| crystal | symmetry | functional | result |
|---|---|---|---|
| LiBaSrPt3 | R3m | DFT (PBEsol) | Allen–Dynes logarithmic average frequency 9.8 meV; London penetration depth λL in the clean limit 60 nm; intrinsic coherence length ξ0 1346 nm; λ × mean-squared phonon energy 80 meV² |
| FeLiP | #129 | DFT (PBEsol) | Allen–Dynes logarithmic average frequency 27.3 meV; λ × mean-squared phonon energy 175 meV² |
| Cu₂Rh | #164 | DFT (PBEsol) | Allen–Dynes logarithmic average frequency 17.4 meV; λ × mean-squared phonon energy 100 meV² |
| CdBaSi | #187 | DFT (PBEsol) | Allen–Dynes logarithmic average frequency 11.0 meV; London penetration depth λL in the clean limit 147 nm; intrinsic coherence length ξ0 1370 nm; λ × mean-squared phonon energy 94 meV² |
| LaRh3B2 | P6/mmm | DFT (PBEsol) | Allen–Dynes logarithmic average frequency 15.8 meV; London penetration depth λL in the clean limit 51 nm; intrinsic coherence length ξ0 79 nm; superconducting gap variation over the Fermi surface 79 %; λ × mean-squared phonon energy 526 meV² |
| Ru₂LiSi | #225 | DFT (PBEsol) | Allen–Dynes logarithmic average frequency 15.5 meV; London penetration depth λL in the clean limit 30 nm; intrinsic coherence length ξ0 110 nm; superconducting gap variation over the Fermi surface 49 %; λ × mean-squared phonon energy 275 meV² |
| AlLa₃ | #221 | DFT (PBEsol) | Allen–Dynes logarithmic average frequency 7.4 meV; London penetration depth λL in the clean limit 72 nm; intrinsic coherence length ξ0 16 nm; superconducting gap variation over the Fermi surface 20 %; λ × mean-squared phonon energy 124 meV² |
| CaRu2SiAs | I4mm | DFT (PBEsol) | Allen–Dynes logarithmic average frequency 19.5 meV; London penetration depth λL in the clean limit 61 nm; intrinsic coherence length ξ0 2955 nm; λ × mean-squared phonon energy 218 meV² |